{"formula": "α-cristobalite SiO2(101) with 4.9 single silanols per nm²", "case": "etch step (*O)2(*S)SiF + HF(g) + HF(g) → (*O)(*S)SiF2 + *OH + HF(g) (HF breaking the Si-O back bond, with a second HF as the proton's relay; S in place of one of the site's O neighbours), 1.63 nm² cell", "xc": "ωB97M-V//r2SCAN+rVV10 with a CCSD(T) cluster correction", "remark": "r2SCAN+rVV10 missed its lab check on barriers; a higher saddle may lie on the way", "activation barrier (from the adsorbed state) [eV]": 1.87, "transition-state energy (relative to the separated reactants) [eV]": 0.71, "reverse barrier (from the adsorbed products) [eV]": 1.05}
{"formula": "TiN(111), with a full layer of F in the places of the next N", "case": "reaction Mo(CO)6 → Mo(CO)5* + CO, 0.93 nm² cell", "xc": "optB88-vdW//r2SCAN+rVV10", "remark": "r2SCAN+rVV10 missed its lab check on barriers; the saddle may be that of another motion", "activation barrier (from the adsorbed state) [eV]": 1.52, "transition-state energy (relative to the separated reactants) [eV]": 1.01}
{"formula": "Si(001)-(2×1):H", "case": "reaction GeCl2(g) + H* → GeHCl2* (insertion in a surface bond) at a surface Si atom, 2.36 nm² cell", "xc": "rev-vdW-DF2//r2SCAN+rVV10", "remark": "not checked against measurements", "activation barrier (from the adsorbed state) [eV]": 1.19, "transition-state energy (relative to the separated reactants) [eV]": 0.62, "reverse barrier [eV]": 1.38, "overall barrier (largest rise from any state to a later one) [eV]": 1.19}
{"formula": "Si(001) 2×1 surface without co-adsorbates", "case": "reaction H* + H* → H2(g) (recombinative desorption) at neighbouring atoms of two dimers in one row (Si-H and Ge-H), 2.36 nm² cell", "xc": "HSE06-D3(BJ)//r2SCAN+rVV10", "remark": "r2SCAN+rVV10 missed its lab check on barriers; the reference surface relaxed to a lower form", "activation barrier [eV]": 1.92, "reverse barrier (from the adsorbed products) [eV]": 0.59}
{"formula": "Ge(100)-(2×1):H with one H per dimer atom", "case": "etch step (*Ge)GeF3 + HCl(g) → *GeH + GeClF3(g) (HCl breaking the last Ge-Ge back bond; once the site has reacted with 2 HF), 1.28 nm² cell", "xc": "HSE06-D3(BJ)//r2SCAN+rVV10 with a ωB97M-V cluster correction", "remark": "r2SCAN+rVV10 missed its lab check on barriers; other bonds change too", "activation barrier (from the adsorbed state) [eV]": 2.06, "transition-state energy (relative to the separated reactants) [eV]": 1.78}
{"formula": "4H-SiC(0001) with 1 ML of H (one atop each surface Si)", "case": "reaction Si-H* + Hf(NMe2)4 → Si-Hf(NMe2)3* + HNMe2 (Hf(NMe2)4 = tetrakis(dimethylamido)hafnium), 0.98 nm² cell", "xc": "rev-vdW-DF2//r2SCAN+rVV10", "remark": "r2SCAN+rVV10 missed its lab check on barriers; from a constrained structure, not a true saddle; on the hexagonally stacked one of this polytype's two terraces", "activation barrier (from the adsorbed state) [eV]": 0.91, "transition-state energy (relative to the separated reactants) [eV]": 0.35}
{"formula": "amorphous Si3N4 with 4.3 NH2 and 4.3 NH per nm²", "case": "reaction benzaldehyde → C7H6O* (in which the surface's Si-N bond parts), 1.16 nm² cell", "xc": "ωB97M-V//r2SCAN+rVV10", "remark": "r2SCAN+rVV10 missed its lab check on barriers; its edge-sharing tetrahedra may be unusually reactive; one patch of a glass that a learned potential made; the slab has a lower form", "activation barrier (from the adsorbed state) [eV]": 1.21, "transition-state energy (relative to the separated reactants) [eV]": 0.36}
{"formula": "amorphous Ta2O5 surface with an OH density of 4.7 nm⁻²", "case": "reaction BuSH → SBu* + H* (by S-H scission; BuSH = butanethiol), 1.27 nm² cell", "xc": "rev-vdW-DF2//r2SCAN+rVV10", "remark": "r2SCAN+rVV10 missed its lab check on barriers; one patch of a glass that a learned potential made; the slab has a lower form", "activation barrier (from the adsorbed state) [eV]": 0.75, "transition-state energy (relative to the separated reactants) [eV]": -0.39}
{"formula": "amorphous InGaZnO4 surface with an OH density of 6.9 nm⁻²", "case": "reaction C4H9S* + H* → BuSH at a full inhibitor layer of butanethiol (bound by BuSH + OH* → C4H9S* + H2O; 5.2 per nm²), 1.16 nm² cell", "xc": "rev-vdW-DF2//r2SCAN+rVV10", "remark": "r2SCAN+rVV10 missed its lab check on layers' densities and losses; one patch of a glass that a learned potential made; the slab has a lower form", "activation barrier [eV]": 1.13, "reaction energy (to the adsorbed products) [eV]": 0.99, "reaction energy (to the separated products) [eV]": 1.81, "desorption energy of the gaseous product [eV]": 0.82}